{"formula": "gas-phase reaction Rh(thd)(CO)2 + H2 → RhH(CO)2 + Hthd", "case": "thd: 2,2,6,6-tetramethyl-3,5-heptanedionato", "xc": "ωB97M(2)//PBE0-D3(BJ)", "remark": "not checked against measurements", "heat of reaction at 298 K (ΔH, negative if exothermic) [kJ mol⁻¹]": 165.5}
{"formula": "gas-phase reaction ZrCl3(NHiPr) → ZrCl3(NH2) + propene", "xc": "PBE0-D3(BJ)", "remark": "not checked against measurements", "heat of reaction at 298 K (ΔH, negative if exothermic) [kJ mol⁻¹]": 89.2, "ΔS(298 K, 1 bar) for the reaction [J/(mol K)]": 197}
{"formula": "gas-phase reaction SbH2(OEt) → SbH3 + MeCHO", "xc": "CCSD(T)//PBE0-D3(BJ)", "remark": "not checked against measurements", "heat of reaction at 298 K (ΔH, negative if exothermic) [kJ mol⁻¹]": 64.2}
{"formula": "gas-phase oxidative addition of SiH2Cl2 to Rh(acac) to form RhH(SiHCl2)(acac)", "case": "acac: acetylacetonate", "xc": "r²SCAN-D4//ωB97X-D3(BJ)", "remark": "the same calculation in ωB97M-V missed its lab check on transition metals' reaction enthalpies; a ground state's spin is unsure; the bond is only partly broken in the product", "heat of reaction ΔH at 298 K [kJ mol⁻¹]": -256.3}
{"formula": "gas-phase reaction HfCp2Cl2 + Si(OH)(CH3)(OSiH3)2 → Hf(OSi(CH3)(OSiH3)2)CpCl2 + CpH", "case": "second reactant: a molecular model of a silanol beside a methyl; surface modeled: a low-k organosilicate", "xc": "r²SCAN-D4//ωB97X-D3(BJ)", "remark": "not checked against measurements", "heat of reaction ΔH at 298 K [kJ mol⁻¹]": -32.3}
{"formula": "gas-phase reaction cyclo[CH(CH(CH3)2)CH2CH2CH(CH3)CH2CH2] → cyclo[CH(CH3)CH2CH2CH(CHCH3)CH2CH2] + CH3", "xc": "ωB97M(2)//PBE0-D3(BJ)", "remark": "not checked against measurements", "ΔH_rxn at 298 K [kJ mol⁻¹]": 365.7}
{"formula": "gas-phase protolysis Ru(EtCp)(dmpd) + N2H4 → Ru(NH2NH)(dmpd) + EtCpH", "case": "EtCpH: 1-ethylcyclopentadiene, dmpd: 2,4-dimethylpentadienyl", "xc": "r²SCAN-D4//ωB97X-D3(BJ)", "remark": "the same calculation in ωB97M-V missed its lab check on transition metals' reaction enthalpies", "heat of reaction ΔH at 298 K [kJ mol⁻¹]": 170.6}
{"formula": "gas-phase reaction Rh(EtCp)(cod) + NH3 → Rh(NH2)(cod) + EtCpH", "case": "cod: 1,5-cyclooctadiene", "xc": "CCSD(T)//PBE0-D3(BJ)", "remark": "not checked against measurements", "heat of reaction at 298 K (ΔH, negative if exothermic) [kJ mol⁻¹]": 225.7}
{"formula": "the gas-phase ligand exchange SnCl4 + SiH2Cl2 → SnHCl3 + SiHCl3", "xc": "r²SCAN-D4//ωB97X-D3(BJ)", "remark": "not checked against measurements", "heat of reaction ΔH at 298 K [kJ mol⁻¹]": -25.5}
{"formula": "the gas-phase reaction GeH3(NEt2) → GeH2 + HNEt2", "xc": "ωB97M(2)//PBE0-D3(BJ)", "remark": "not checked against measurements", "heat of reaction at 298 K (ΔH, negative if exothermic) [kJ mol⁻¹]": 146.9}
{"formula": "gas-phase reaction RhH(PF3)4 → RhH(PF3)3 + PF3", "xc": "r²SCAN+rVV10//PBE0-D3(BJ)", "remark": "not checked against measurements", "ΔH_rxn at 298 K [kJ mol⁻¹]": 145.1}
{"formula": "gas-phase reaction SiH2(NMe2)2 → SiH3(NMe2) + MeN=CH2", "xc": "ωB97M(2)//PBE0-D3(BJ)", "remark": "not checked against measurements", "heat of reaction at 298 K (ΔH, negative if exothermic) [kJ mol⁻¹]": 161.5}
{"formula": "abstraction reaction ScBr3 + H → ScBr2 + HBr in the gas phase", "xc": "ωB97M-V//ωB97X-D3(BJ)", "remark": "this method missed its lab check on transition metals' reaction enthalpies", "heat of reaction ΔH at 298 K [kJ mol⁻¹]": 45.3, "reaction Gibbs energy Δ_rG at 100 °C and 1 bar [kJ mol⁻¹]": 32.1, "reaction Gibbs energy Δ_rG at 200 °C and 1 bar [kJ mol⁻¹]": 28.6, "reaction Gibbs energy Δ_rG at 300 °C and 1 bar [kJ mol⁻¹]": 25.3, "reaction Gibbs energy Δ_rG at 400 °C and 1 bar [kJ mol⁻¹]": 22.2}
{"formula": "gas-phase reaction cymene → cyclo[C(CH3)CHCHC(CHCH3)CHCH] + CH3", "case": "cymene: p-cymene", "xc": "ωB97M-V//PBE0-D3(BJ)", "ΔH_rxn at 298 K [kJ mol⁻¹]": 321.4}
{"formula": "gas-phase reaction Ni(Me-amd)2 + H2O → Ni(OH)(Me-amd) + HMe-amd", "case": "Me-amd: N,N'-dimethylacetamidinato", "xc": "CCSD(T)//PBE0-D3(BJ)", "remark": "not checked against measurements", "heat of reaction at 298 K (ΔH, negative if exothermic) [kJ mol⁻¹]": 100.8}
{"formula": "gas-phase protolysis Ir(acac)(CO)2 + N2H4 → Ir(NH2NH)(CO)2 + Hacac", "case": "Hacac: acetylacetone (enol), acac: acetylacetonate", "xc": "r²SCAN-D4//ωB97X-D3(BJ)", "remark": "the same calculation in ωB97M-V missed its lab check on transition metals' reaction enthalpies", "heat of reaction ΔH at 298 K [kJ mol⁻¹]": 69.6}
{"formula": "ligand redistribution PtF6(g) + Al(CH3)3(g) → Pt(CH3)F5(g) + Al(CH3)2F(g)", "xc": "CCSD(T)//ωB97X-D3(BJ)", "remark": "not checked against measurements; a large T1 diagnostic; a species has a lower, rearranged form; strong spin-orbit coupling is left out; a species is a high-lying triplet, not what would really form", "heat of reaction ΔH at 298 K [kJ mol⁻¹]": -309.2}
{"formula": "gas-phase reaction CH3C(CH2)NC(CH3)NC(CH3)CH3 → CH3C(CH3)NC(CH3)NH + CH2CCH2", "xc": "RPBE//PBE0-D3(BJ)", "remark": "not checked against measurements", "ΔH_rxn at 298 K [kJ mol⁻¹]": 97.3}
{"formula": "the gas-phase reaction SiH3(StBu) → SiH2 + tBuSH", "xc": "r²SCAN-D4//PBE0-D3(BJ)", "remark": "not checked against measurements", "heat of reaction at 298 K (ΔH, negative if exothermic) [kJ mol⁻¹]": 296.3}
{"formula": "gas-phase oxidative addition Ir(C2H4)Cp + Si2H6 → Ir(C2H4)(SiH3)2Cp", "xc": "ωB97M-V//ωB97X-D3(BJ)", "remark": "this method missed its lab check on transition metals' reaction enthalpies", "heat of reaction ΔH at 298 K [kJ mol⁻¹]": -296.2, "reaction Gibbs energy Δ_rG at 100 °C and 1 bar [kJ mol⁻¹]": -228.6, "reaction Gibbs energy Δ_rG at 200 °C and 1 bar [kJ mol⁻¹]": -210.3, "reaction Gibbs energy Δ_rG at 300 °C and 1 bar [kJ mol⁻¹]": -192.1, "reaction Gibbs energy Δ_rG at 400 °C and 1 bar [kJ mol⁻¹]": -174.0}
{"formula": "gas-phase reaction Mo(NMe2)6 + NH3 → Mo(NH2)(NMe2)5 + HNMe2", "xc": "r²SCAN-D4//PBE0-D3(BJ)", "remark": "not checked against measurements", "heat of reaction at 298 K (ΔH, negative if exothermic) [kJ mol⁻¹]": 18.5}
{"formula": "the gas-phase reaction Ta(NtBu)H(NEtMe)2 → Ta(NtBu)(NEtMe) + HNEtMe", "xc": "ωB97M-V//PBE0-D3(BJ)", "remark": "not checked against measurements", "heat of reaction at 298 K (ΔH, negative if exothermic) [kJ mol⁻¹]": 336.6, "reaction Gibbs energy, Δ_rG, at T = 298 K and p = 1 bar [kJ mol⁻¹]": 281, "reaction Gibbs energy, Δ_rG, at T = 500 K and p = 1 bar [kJ mol⁻¹]": 242, "reaction Gibbs energy, Δ_rG, at T = 700 K and p = 1 bar [kJ mol⁻¹]": 203}
{"formula": "gas-phase reaction SiCl3N(C(CH3)(NCH3))(CH3) → SiCl3NHCH3 + CH3NCCH2", "xc": "rev-vdW-DF2//PBE0-D3(BJ)", "remark": "not checked against measurements", "ΔH_rxn at 298 K [kJ mol⁻¹]": 151.0}
{"formula": "protonolysis reaction HfF4(g) + N2H4(g) → Hf(NH2NH)F3(g) + HF(g)", "xc": "CCSD(T)//ωB97X-D3(BJ)", "remark": "the same calculation in ωB97M-V missed its lab check on transition metals' reaction enthalpies", "heat of reaction ΔH at 298 K [kJ mol⁻¹]": 51.5}